{"compound": "non-crystalline InGaZnO4", "system": "Ga atom (bonded to 4 O at 1.84 to 1.90 Å) (the higher in coupling of 2 such), pristine structure from quench run 3", "method": "r2SCAN with semicore states", "remark": "such values missed their lab check; a learned potential made the glass", "C_Q(⁷¹Ga) [MHz]": 16.0}